Li2CeSe3 [C2/m] by r2SCAN with spin–orbit coupling -> VB spin splitting 0.00 meV, α (VB spin splitting) 0.00 eV Å, spin splitting of the conduction band 0.00 meV, spin-splitting strength α in the conduction band 0.00 eV Å